First-principles data

tellurite (tellurium dioxide), niobium replacing tellurium (NbTe), in the growth environment that most promotes this defect
functional: r2SCAN+rVV10 with HSE06 band edges
remark: further charges may be stable
formation energy (charge +1, Fermi level at VBM): -0.37 eV
formation energy (charge 0, Fermi level at VBM): 1.98 eV
formation energy (charge -1, Fermi level at VBM): 4.20 eV

Co2Si3 (P-4c2)
functional: DFT (r2SCAN)
remark: has imaginary modes; without LO-TO splitting
highest-frequency Γ mode without LO–TO splitting: 468 cm-1

Au4InY2Zn (P4/mmm), Mössbauer hyperfine parameters of 197Au
functional: DFT (r2SCAN)
Mössbauer quadrupole splitting of gold: -0.10 mm/s

AuZn3Zr (P21/m)
functional: DFT (r2SCAN)
EFG V_zz (Au): 7.32 ×10²¹ V/m²
Au quadrupolar asymmetry parameter η_Q: 0.16